Simulation summary

1. AlAu4Mg2Sr in R-3m, #166, (10-10) surface plane, 5.2 Å film: HSEsol average DOS within approximately ±0.2 eV of the Fermi level 0.329 states/eV per atom